Calculated properties

EAM (force field) run on Cu₄PtAl₅ (No. 123) (remark: without LO-TO splitting) finished: highest zone-center phonon frequency = 297 cm-1